DFT results

formula & symmetry & case & method & remark & volume [Å³/atom] \\
\hline
Hg₀.₈₆₇Ge₀.₁₃₃Te & No. 216 & chemically disordered alloy & r2SCAN+rVV10 & The cell didn't keep the structure that is given, since its atoms lie 0.42 Å (rms) from their sites and it was strained by 5%, so its values are those of a distorted form & 34 \\